Computed values

We ran PBE+D4 on B substituting for C (site 1 of 5) in 15R-SiC [R3m] (1 in 20) (remark: doubtful: it includes the strain energy of another functional's geometry) and found that its substitution energy is 2.13 eV. When a Cd_{Sc} center (site 1 of 2) in Sc2TaNbO8 [P2] (substitution level 1/4) is calculated with SevenNet-0+D3(BJ) (machine-learned potential), the substitution energy is 7.81 eV. We ran GGA-PBEsol on a Sn_{Ni} center in pyrite-type nickel disulfide [Pa-3] (substitution level 1/8) and found that its substitution energy is 1.45 eV. We ran rev-vdW-DF2 on a vanadium substitutional on W in WMoS2Te2 [P3m1] (substitution level 1/4) and found that its substitution energy is -0.65 eV. We ran PET-OMat-S (machine-learned potential) on a Hf_{Ti} center in ZrTiSi2 [Pmn21] (substitution level 1/8) and found that its substitution energy is -0.06 eV. When a Bi_{Ge} center (site 2 of 2) in GST (Ge2Sb2Te5) [Cm] (substitution level 1/8) is calculated with r2SCAN meta-GGA (remark: doubtful: it includes the strain energy of another functional's geometry), the substitution energy is -0.33 eV. When a Sb_{As} center in zinc-blende gallium arsenide [F-43m] (substitution level 1/16) is calculated with GGA-PBEsol (remark: doubtful), the substitution energy is 0.51 eV. We ran GGA-PBEsol on a Si_{B} center in GaAlBAs3 [C2221] (substitution level 1/4) (remark: doubtful: it includes the strain energy of another functional's geometry) and found that its substitution energy is 0.35 eV. We ran GGA-PBEsol on Se substituting for P in wurtzite AlP [P63mc] (1 in 18) and found that its substitution energy is 0.57 eV. We ran GGA-PBEsol on a Se_{S} center in CaPbS2 [R-3m] (substitution level 1/14) and found that its substitution energy is 0.23 eV. When Se substituting for P in Al2NP [R-3m] (1 in 7) is calculated with SCAN (remark: doubtful: it includes the strain energy of another functional's geometry), the substitution energy is 0.34 eV. We ran PBE+D3(BJ) on Se substituting for S (site 2 of 4) in ZrSnS4 [P-3m1] (1 in 24) and found that its substitution energy is 0.29 eV. When Zr substituting for Ti in Ba2TiSnO6 [Amm2] (1 in 4) is calculated with PET-OMAD-S+D3(BJ) (machine-learned potential), the substitution energy is -0.91 eV. When an As_{Ge} center in Si2CGe [P3m1] (substitution level 1/9) is calculated with DFT-LDA (remark: doubtful: it includes the strain energy of another functional's geometry), the substitution energy is 0.07 eV. When a Hf_{Ti} center (site 3 of 3) in Ti3Co4Al5 [Pm] (substitution level 1/6) is calculated with PET-OMat-S (machine-learned potential), the substitution energy is 0.14 eV. We ran MACE-MPA-0 (machine-learned potential) on a Bi_{Te} center in Ca3CTe [Pm-3m] (substitution level 1/7) and found that its substitution energy is 0.32 eV. We ran GGA-PBE on P substituting for S in Zn2STe [R3m] (1 in 7) and found that its substitution energy is 1.35 eV. When a P_{N} center in Ti4C3N [R-3m] (substitution level 1/4) is calculated with r2SCAN meta-GGA, the substitution energy is 3.47 eV. We ran SevenNet-0 (machine-learned potential) on a Mg_{Cu} center in SnCuO2 [P4mm] (substitution level 1/8) (remark: doubtful: it includes the strain energy of another functional's geometry) and found that its substitution energy is -3.40 eV. We ran r2SCAN meta-GGA on a Ga_{Si} center (next to 4 Si) in SiGe [P-6m2] (substitution level 1/36) (remark: doubtful) and found that its substitution energy is 0.09 eV. We ran r²SCAN+D3(BJ) on a P_{Te} center (site 4 of 8) in VMo3Te8 [Pm] (substitution level 1/16) and found that its substitution energy is 0.46 eV. When a S_{N} center in rock-salt titanium nitride (substitution level 1/16) is calculated with GGA-PBEsol (remark: doubtful), the substitution energy is 2.95 eV. When an Au_{Pt} center in tetragonal diplatinum silicide (substitution level 1/16) is calculated with MACE-MPA-0 (machine-learned potential) (remark: doubtful: it relaxed to a cell whose proportions differ from the given one's by over 8%), the substitution energy is 1.44 eV. We ran RPBE on a Cd_{In} center (site 1 of 2) in In2Ga2AlAs5 [Cm] (substitution level 1/6) (remark: doubtful: it includes the strain energy of another functional's geometry) and found that its substitution energy is 0.79 eV. We ran GGA-PBEsol on a Te_{Sb} center (next to 1 Cu and 3 Mg) in SrMgCuSb2 [P3m1] (substitution level 1/12) and found that its substitution energy is -1.39 eV. We ran GGA-PBE on a Mo_{Ti} center in C54 titanium disilicide (substitution level 1/12) and found that its substitution energy is 0.17 eV. We ran GGA-PBE on a Sr_{Ba} center in KBa2AsBr2 [Amm2] (substitution level 1/8) and found that its substitution energy is 0.17 eV. When a Mo_{Ti} center in TiHfCN [I-4m2] (substitution level 1/8) is calculated with r2SCAN meta-GGA, the substitution energy is 2.46 eV. When Se substituting for S in HfSTe [P-6m2] (1 in 8) is calculated with DFT-LDA (remark: doubtful: it includes the strain energy of another functional's geometry), the substitution energy is 0.45 eV. When a Fe_{Ni} center (site 3 of 3) in PdNi3Si4 [Pm] (substitution level 1/12) is calculated with GGA-PBEsol, the substitution energy is 0.07 eV. We ran PBE+D3(BJ) on In substituting for Cd (site 2 of 2) in Cd2SeSO8 [Pm] (1 in 4) (remark: doubtful: it includes the strain energy of another functional's geometry) and found that its substitution energy is 0.46 eV. When an Al_{Ni} center (site 2 of 2) in IrPtNi2Si4 [Pm] (substitution level 1/8) is calculated with GGA-PBEsol, the substitution energy is 1.62 eV.